Calculated properties

Task: estimate the PET-MAD-S 1.6 (machine-learned potential) result for ZrVW (Imma) (-1.2% uniaxial strain along [001]).
Answer: strain energy Es 1.234 meV/atom and uniaxial stress σ (positive in tension) -1.832 GPa

Task: estimate the r2SCAN-L result for Hg2Be2SeTe3 (P3m1) (+2.4% biaxial strain in the (10-10) plane).
Answer: strain energy Es 8.519 meV/atom and mean in-plane normal stress in the tension-positive convention 2.070 GPa

Task: estimate the PET-OMat-S (machine-learned potential) result for BiNbO4 (Cmc21) (-2% uniaxial strain along [100]).
Answer: strain energy Es 4.329 meV/atom and uniaxial stress σ (positive in tension) -4.504 GPa

Q: What does rev-vdW-DF2 give for Li2TeCl6 (No. 162) (+4.5% uniaxial strain along [1-100])?
A: The strain energy Es is 4.972 meV/atom and the uniaxial stress σ (positive in tension) is 1.448 GPa.

Q: What does PBEsol give for BaZnO2 (No. 152) (-0.8% biaxial strain in the (10-10) plane)?
A: The strain energy Es is 0.920 meV/atom and the mean in-plane normal stress in the tension-positive convention is -1.002 GPa.

Task: estimate the r2SCAN+D3(BJ) result for C8H6S2 (No. 14) (-1.5% uniaxial strain along [001]).
Answer: strain energy Es 0.023 meV/atom and uniaxial stress σ (positive in tension) -0.031 GPa

Task: estimate the PET-OMat-S (machine-learned potential) result for Al2PSb (No. 122) (-2.4% uniaxial strain along [100]).
Answer: strain energy Es 2.923 meV/atom and uniaxial stress σ (positive in tension) -1.529 GPa

Q: What does r2SCAN give for β-tungsten oxide (W10O29) (+3.6% shear strain between [001] and [010]) (remark: doubtful: the cells may differ in a second way, such as a distortion that only some of them made, so their differences needn't come from the stated change)?
A: The strain energy Es is 2.643 meV/atom.

Q: What does MACE-MPA-0 (machine-learned potential) give for Tl2MnSnTe4 (No. 121) (+2% biaxial strain in the (001) plane)?
A: The strain energy Es is 2.988 meV/atom and the mean in-plane normal stress in the tension-positive convention is 0.683 GPa.

Task: estimate the EAM (force field) result for Ta5W4Mo (No. 123) (+1.5% uniaxial strain along [110]).
Answer: strain energy Es 3.204 meV/atom and uniaxial stress σ (positive in tension) 4.103 GPa

Q: What does GFN1-xTB (tight binding) give for Al6GaP4As3 (No. 160) (+1.6% biaxial strain in the (0001) plane)?
A: The strain energy Es is 4.774 meV/atom and the mean in-plane normal stress in the tension-positive convention is 2.142 GPa.

Task: estimate the LDA result for rhombohedral KNbO3 (-4.5% biaxial strain in the (11-20) plane).
Answer: strain energy Es 61.33 meV/atom and mean in-plane normal stress in the tension-positive convention -18.37 GPa